1. Al₃Ru₂Ti₃ (Pmm2): PET-OMat-S (machine-learned potential) lowest optical phonon frequency at Γ (imaginary shown as negative) 53.64 cm⁻¹